Computed values

With HSE06, we obtain for Mo4CoRh [F-43m] a mean density of states in a window of roughly ±0.2 eV centred on E$_F$ of 0.587 states/eV per atom, a spin polarization near the Fermi level of -5.38 %, a Voigt–Reuss–Hill shear modulus of 81.66 GPa, a modulus of elasticity (Hill average) of 217.0 GPa, an elastic constant C$_{11}$ of 309.2 GPa and an elastic constant C$_{12}$ of 161.4 GPa. With rVV10, we obtain for Bi$_3$S$_4$ [No. 166] (+1.6% (0001) biaxial strain, out-of-plane dimension fixed) a mean density of states in a window of roughly ±0.2 eV centred on E$_F$ of 0.352 states/eV per atom, a total energy per atom referenced to zero strain of 4.870 meV/atom and an average of the two in-plane principal stresses (tension taken as positive) of 1.863 GPa. With SOGGA11, we obtain for WNi$_7$ [No. 187] (+1.5% [1$\bar{1}$00] uniaxial strain) a mean density of states in a window of roughly ±0.2 eV centred on E$_F$ of 1.259 states/eV per atom, a total energy per atom referenced to zero strain of 1.849 meV/atom and a longitudinal stress in uniaxial tension (+) or compression (−) of 3.132 GPa. Calculations on MnCoZn$_4$ [No. 71] (with the lattice vectors of MnRuZn$_4$) with HSE06 yield a mean density of states in a window of roughly ±0.2 eV centred on E$_F$ of 0.211 states/eV per atom, a spin polarization near the Fermi level of -18.30 % and a largest local magnetic moment (spin contribution) of 4.224 Bohr magnetons.